First-principles data

Task: estimate the mBJ result for CaCu2SiS4 in I-42m.
Answer: computed minimum direct band gap 2.636 eV